| compound | case | theory | remark | result |
|---|---|---|---|---|
| α-cristobalite SiO2(101) with 2.4 OSiMe3 and 2.4 OH per nm² | C atom (in a molecule with no bond to the surface; bonded to 3 H and C; one of 3 alike) of intact adsorbed tBuCOOH, coverage 0.61 per nm² | r2SCAN ΔSCF on r2SCAN+rVV10 geometries | not checked against measurements; one of several forms of this termination; at best metastable, as a reacted form is lower | core-level C 1s binding-energy shift (relative to C bonded to 3 H and C in gaseous tBuCOOH, a mean over 3 such atoms) -0.75 eV; initial-state part of the C 1s shift (relative to C bonded to 3 H and C in gaseous tBuCOOH, a mean over 3 such atoms) -0.04 eV; final-state (screening) part of the C 1s shift (relative to C bonded to 3 H and C in gaseous tBuCOOH, a mean over 3 such atoms) -0.71 eV |
| hydroxylated monoclinic HfO2(-111), with 2.3 terminal OH, 2.3 bridging OH and 2.3 H2O per nm² | C atom (in C12H33HfN4; bonded to 3 H and N; C-N 1.47 Å) of reacted Hf(NEtMe)4 (turned into C12H33HfN4 (with H from the slab, on Hf and O)), coverage 0.76 per nm² | r2SCAN ΔSCF on r2SCAN+rVV10 geometries | not checked against measurements; other products may be lower | core-level C 1s binding-energy shift relative to C bonded to 3 H and N in gaseous Hf(NEtMe)4, a mean over 4 such atoms -0.02 eV; initial-state C 1s binding energy shift vs. C bonded to 3 H and N in gas-phase Hf(NEtMe)4, mean of 4 such atoms 0.75 eV; final-state relaxation contribution to the C 1s BE shift with respect to C bonded to 3 H and N in the gas-phase tetrakis(ethylmethylamido)hafnium molecule, averaged over 4 such atoms -0.77 eV |